Computed values

## WMoS4, sheet, +2% uniaxial strain along a shortest lattice vector
AM05 results
calculated energy gap: 1.74 eV

## Mg3S4Se4Zn5 (Pm), uniaxial strain ∥ [010]: +1.5%, transverse dimensions constant
HSE06@PBE results
calculated energy gap: 2.91 eV

## chalcopyrite As2GeZn, -1% isotropic strain within the (110) plane
DFT-PBEsol results
remark: doubtful: the gap is so narrow that the bands may be inverted
hole effective mass (harmonic mean over directions): 0.052 mₑ
lab value: unstrained As2GeZn (chalcopyrite, I-42d): hole mass 0.4 m_e

## hcp Sc (P63/mmc), under 3 GPa pressure
DFT-PBE results
volumetric change: -4.957 %